Simulation summary

| crystal | space group | method | remark | formation energy from the elements [eV per atom] |
|---|---|---|---|---|
| intermetallic Ca3Cd4 | Immm | r2SCAN+D4 | doubtful: it includes the strain energy of another functional's geometry | -0.31 |
| intermetallic SrPtAgGa2 | P4/nmm | r2SCAN+SOC | doubtful: it includes the strain energy of another functional's geometry | -0.65 |